First-principles data

| Formula | Symmetry | Case | Functional | Remark | Result |
|---|---|---|---|---|---|
| BiSSbZn | P4/nmm, no. 129 | under an applied pressure of 3 GPa | LAK | - | density of states within about 0.2 eV of the Fermi level 0.119 states/eV per atom |
| BrMn2P | R3m, no. 160 | under an applied pressure of 6 GPa | LDA | - | density of states within about 0.2 eV of the Fermi level 0.695 states/eV per atom; mean Fermi velocity 1.897 10⁵ m/s; spin polarisation near the Fermi level 0.15 %; largest spin moment on one atom 3.015 μB |
| SeTeZr | - | 2D form | MS2 | - | density of states within about 0.2 eV of the Fermi level 0.187 states/eV per atom |
| HfReS2Se2 | P-6m2 | +3.6% biaxial strain in the (0001) plane, other dimensions held | rev-vdW-DF2 | - | density of states within about 0.2 eV of the Fermi level 0.385 states/eV per atom; energy relative to the unstrained cell 35.42 meV/atom; mean in-plane stress, positive in tension 7.128 GPa |
| ordered WTiSi1.5Ge0.5 | Pm, no. 6 | - | r²SCAN | - | density of states within about 0.2 eV of the Fermi level 0.419 states/eV per atom |
| NiC3P4 | I-42m | at 4 GPa | r²SCAN | doubtful | density of states within about 0.2 eV of the Fermi level 0.024 states/eV per atom |
| Ba2TiTaO6 | P4/mmm | +2% biaxial strain in the (100) plane | LDA | - | density of states within about 0.2 eV of the Fermi level 0.249 states/eV per atom |
| NV | P63/mmc, no. 194 | (0001) biaxial strain, ε = +1% | PBE | - | density of states within about 0.2 eV of the Fermi level 0.419 states/eV per atom; mean Fermi velocity 2.767 10⁵ m/s; energy relative to the unstrained cell 4.099 meV/atom; mean in-plane stress, positive in tension 6.800 GPa |
| rock salt NNb | - | under an applied pressure of 10 GPa | LDA | - | density of states within about 0.2 eV of the Fermi level 0.462 states/eV per atom; mean Fermi velocity 8.730 10⁵ m/s |
| TiNbVN3 | P3m1 | -0.8% biaxial strain in the (11-20) plane | PBE | - | density of states within about 0.2 eV of the Fermi level 0.434 states/eV per atom; energy relative to the unstrained cell 2.774 meV/atom; mean in-plane stress, positive in tension -5.644 GPa |
| Au2Si2Y | I4/mmm, no. 139 | - | PBE | - | density of states within about 0.2 eV of the Fermi level 0.243 states/eV per atom; Drude plasma energy (mean over directions) 4.939 eV; Drude plasma energy (in the basal plane) 4.905 eV; Drude plasma energy (along c) 5.005 eV; resistivity times mean free path, ρλ (mean over directions) 16.95 10⁻¹⁶ Ω m²; resistivity times mean free path, ρλ (in the basal plane) 18.21 10⁻¹⁶ Ω m² |
| BrLiNV | P-6m2, no. 187 | under an applied pressure of 2 GPa | LDA | - | density of states within about 0.2 eV of the Fermi level 0.529 states/eV per atom; spin polarisation near the Fermi level -16.38 %; largest spin moment on one atom 0.715 μB |